With r2SCAN, we obtain for Ba4InO (I4_1/a) a normalized volume derivative of the magnetic moment, (V/M)(dM/dV) of 0.51 and a bulk modulus (K) of 16.7 GPa.

With r2SCAN, we obtain for Zr2PdGa (Amm2) a normalized volume derivative of the magnetic moment, (V/M)(dM/dV) of 5.32 and a bulk modulus (K) of 128 GPa.

With r2SCAN, we obtain for Mn5Al (C2/m) a normalized volume derivative of the magnetic moment, (V/M)(dM/dV) of 0.87 and a bulk modulus (K) of 72.1 GPa.

Calculations on FeCo4Ni7 (P-1) with r2SCAN yield a normalized volume derivative of the magnetic moment, (V/M)(dM/dV) of 0.49 and a bulk modulus (K) of 215 GPa.